Computed values

cubic RuSi (No. 221), F_{i} defect, lowest-energy site, F coordinated by 1 Si, host Si pushed off lattice sites by r²SCAN => d_min(F-Si) 1.58 Å, distance from F to the nearest ideal Si lattice site (vacant) 0.75 Å